Simulation summary

HgCd4Te5 in R3m | DFT-LDA (remark: without LO-TO splitting) | ω_max(Γ): 167 cm⁻¹
TeAsI in C2/m | PET-OMat-S+D3(BJ) (machine-learned potential) (remark: without LO-TO splitting) | ω_max(Γ): 213 cm⁻¹
C16H8N2 in P-1 | r2SCAN+D3(BJ) (remark: without LO-TO splitting) | ω_max(Γ): 3206 cm⁻¹
hexagonal lanthanum oxysulfide, +3% isotropic strain within the (0001) plane | DFT (PBEsol) (remark: without LO-TO splitting) | ω_max(Γ): 421 cm⁻¹
V11Ir in Immm | PET-OMat-S (machine-learned potential) (remark: without LO-TO splitting) | ω_max(Γ): 287 cm⁻¹
C2Cr2Hf3N3 in R3m | MACE-MPA-0 (machine-learned potential) (remark: without LO-TO splitting) | ω_max(Γ): 599 cm⁻¹
MgAu2SnS4 in P-42m | DFT (PBEsol) (remark: without LO-TO splitting) | ω_max(Γ): 324 cm⁻¹
CuI5Na4 in R-3m | SevenNet-0 (machine-learned potential) (remark: without LO-TO splitting) | ω_max(Γ): 165 cm⁻¹
C18H4F4N4O4 in P-1 | rVV10 (remark: without LO-TO splitting) | ω_max(Γ): 3135 cm⁻¹
Si8Ta5Ti in Amm2 | PET-OMAD-S (machine-learned potential) (remark: without LO-TO splitting) | ω_max(Γ): 350 cm⁻¹
CaO6TeZr in P312 | BEEF-vdW (remark: without LO-TO splitting) | ω_max(Γ): 638 cm⁻¹
SeSnTeZn in P3m1 | rVV10 (remark: without LO-TO splitting) | ω_max(Γ): 200 cm⁻¹
Nb3Sn2 in P4/mbm | PET-OMat-S (machine-learned potential) (remark: without LO-TO splitting) | ω_max(Γ): 245 cm⁻¹
Cd6Co in R-3 | HSE06 hybrid DFT (remark: doubtful; without LO-TO splitting) | ω_max(Γ): 126 cm⁻¹
C8H32B6CrO2 in P21/c, P = 1.5 GPa | rVV10 (remark: not the ground state; doubtful: the cells may be in different spin or electronic states, so their differences needn't come from the stated change; without LO-TO splitting) | ω_max(Γ): 3075 cm⁻¹
C3Ga2Nb5 in R-3m | PET-OMat-S (machine-learned potential) (remark: without LO-TO splitting) | ω_max(Γ): 630 cm⁻¹